When N at a vacancy trap on the Nb sublattice of niobium trialuminide (NbAl3) (space group I4/mmm) (N coordinated by 5 Al) is calculated with PBEsol on rescaled r²SCAN geometries (remark: not checked against measurements), the Eb of interstitial N to the vacancy (no ZPE, Eb > 0 for attraction) is 1.20 eV and the Eb(N–vacancy) for interstitial N (positive = bound, incl. r²SCAN ZPE) is 1.20 eV.